ZrZnCuIn (F-43m, cubic) was studied in HSE03 (remark: without LO-TO splitting), where its top optical phonon equals 188 cm-1. CrMn$_2$Ga (Fm-3m, cubic) ((001)-plane biaxial strain: -1.2%) was studied in r²SCAN+SOC, where its calculated band gap equals 0.00 eV.